Computed values

bare (111)-oriented platinum surface, surface Pt atom (bonded to 9 Pt, and to Ru of the adsorbate; 0.1 Å above the adsorbate-free surface's top heavy atom) beside the adsorbed product of the step RuO4 → RuO3* + O*, surface coverage 0.94 nm⁻² by r2SCAN+rVV10 (remark: the program warned about the relaxation's electronic state; the product may have lower forms) -> smallest bonded Pt–Pt distance 2.70 Å, length of the longest platinum–platinum bond 2.96 Å, substrate–adsorbate bond distance d(Pt–Ru) 2.54 Å
GaN(0001) surface precovered with 3/4 ML OH and 1/4 ML H$_2$O atop Ga, with 7.6 HF per nm² then adsorbed, 1.05 nm² supercell by r2SCAN+rVV10 (remark: a rebuilt layer, which a real surface needn't reach; the polar slab has an unscreened field; the starting surface has a lower form) -> number of broken back bonds per cell 3
Ru (0001), bare, reaction HfCp(NMe2)3 → C11H22HfN3* + H* (by C-H scission; HfCp(NMe2)3 = (cyclopentadienyl)tris(dimethylamido)hafnium) at a full inhibitor layer of ethanethiol (bound by EtSH → C2H5S* + ½ H2; 6.3 per nm²), surface cell area 1.57 nm² by optB88-vdW//r2SCAN+rVV10 (remark: not checked against measurements; an unconfirmed saddle) -> transition-state energy relative to the separated reactants 2.07 eV, surface reaction barrier starting from the adsorbed state 2.88 eV, increase in TS energy caused by the inhibitor, relative to the uninhibited surface, each at its best site 4.25 eV
amorphous SiO2 of ordinary density, built by bond switching, one triplet O2 molecule, at one cell's bottleneck, in a ring of 10 Si and 10 O atoms, centred 2.62 Å from the nearest atom of the undisturbed glass, closest contact O to O 2.64 Å by r2SCAN+rVV10 (remark: this method missed its lab check on average over such films; the glass is a bond-switching model; the search can miss sites where the gas takes an electron or reacts) -> activation energy for permeation, from the gas phase to the top of the easiest path through the glass 0.10 eV, E$_a$ for diffusion (highest transition state on the easiest route through the glass vs. the most stable site) 0.41 eV, zero-point vibrational energy correction to the permeation barrier height 0.04 eV
Sr$_2$TiO$_4$ (Ruddlesden-Popper), film with +1% equibiaxial strain in the (001) plane, I4/mmm symmetry, Ruddlesden-Popper prototype cell axes, a ≤ b by r2SCAN+rVV10 (remark: not checked against measurements) -> lattice parameter along the a axis 3.915 Å, unit cell parameter b 3.915 Å, c-axis length 12.474 Å, cell volume per formula unit 95.58 Å^3, average M–X–M angle between connected octahedra 180.0 degrees
AlMe2Cl adsorbed on Mo(110), with half a layer of O in threefold hollows (2×1), molecular adsorption, coverage 0.89 nm⁻² by r2SCAN+rVV10 (remark: at best metastable, as a reacted form is lower in r2SCAN+rVV10) -> net Bader charge of the adsorbate 0.20 e, change in surface work function due to the adsorbate -0.22 eV
bare amorphous InGaZnO4, C atom (in C2H6Al; bonded to 3 H and Al, and to Zn of the surface) of reacted AlMe3 (split into C2H6Al (on O and Zn) and CH3 (on In)), coverage 0.86 per nm² by PBEsol ΔSCF on r2SCAN+rVV10 geometries (remark: its lab check passed, but had no case like this; one small patch, and a learned potential made the glass; other products may be lower) -> E$_B$(C 1s) (adsorbate-free surface E$_{vac}$ = 0, calibrated to one experimental line) 290.04 eV
gas-phase dissociation BEtCl⁻ → BCl⁻ + C2H5 by ωB97M-V//ωB97X-D3(BJ) (remark: not checked against measurements) -> ΔE$_{diss}$(0 K) 3.43 eV
SiCl$_4$ adsorbed on AlN(10-10) with one OH on each top Al and one H on each top N, molecular adsorption, coverage 1.08 nm⁻² by r2SCAN+rVV10 (remark: the surface is metastable, as it has a lower form; at best metastable, as a reacted form is lower in r2SCAN+rVV10) -> shortest bond length between an Si atom of the adsorbate and an O atom of the surface 1.89 Å, shortest donor-H-to-acceptor distance in N-H···Cl hydrogen bonds from the surface 2.43 Å, largest change in Si-Cl bond length on adsorption 0.272 Å
aqueous complex-formation reaction Fe(NO$_3$)$_2$(H$_2$O)$_4$⁺ + NO$_3$⁻ = Fe(NO$_3$)$_3$(H$_2$O)$_2$⁰ + 2 H$_2$O, ligand, in any protonation state: nitrate by r2SCAN-D4/SMD//B3LYP-D4 with 12 explicit outer waters (remark: the same calculation in ωB97M-V/SMD missed its lab check; the method's mean absolute error on like measurements is 1.9 log units) -> lg K for complex formation at 25 °C 4.2
gas-phase dissociative electron attachment e⁻ + SnEt2 → SnEt⁻ + C2H5 by PBE0-D3(BJ)//ωB97X-D3(BJ) (remark: not checked against measurements) -> thermochemical threshold E$_{th}$(0 K) 1.09 eV
Cu in Fm-3m, free-standing 3.03 nm thick (110) film, 24 atomic layers, 300 K, current along [1-10] by PBEsol on rescaled r2SCAN geometries (remark: not checked against measurements) -> Sharvin conductance per width G$_{Sh}$/W at a Fermi-level offset of -0.2 eV 45.5 G₀/nm, Sharvin conductance per width G$_{Sh}$/W at a Fermi-level offset of -0.1 eV 45.3 G₀/nm, Sharvin conductance per width G$_{Sh}$/W at a Fermi-level offset of +0.1 eV 45.1 G₀/nm, Sharvin conductance per width G$_{Sh}$/W at a Fermi-level offset of +0.2 eV 45.6 G₀/nm